First-principles data

| compound | functional | valence band lineup (Ag2O measured from SrHBr) [eV] | conduction band lineup (Ag2O measured from SrHBr) [eV] |
|---|---|---|---|
| Ag2O(100)/SrHBr(001) stack | r2SCAN+rVV10 with HSE06 band edges | 1.44 | -2.31 |